crystal  space group  method  result
La1 Mg1 Sc2  Immm  r2SCAN  unscreened plasma frequency 2.29 eV; √⟨v_F²⟩ 2.57 ×10⁵ m/s; figure of merit ρ$_{0λ}$ 25.6 ×10⁻¹⁶ Ω m²; min. plasma freq. 1.18 eV; largest principal value of ω$_p$ 2.92 eV; ρ$_{0λ}$ along the best axis 16.1 ×10⁻¹⁶ Ω m²
Al7 Fe2 La1 Mg1  Pbam  r2SCAN  D(E$_F$) 0.40 per eV per atom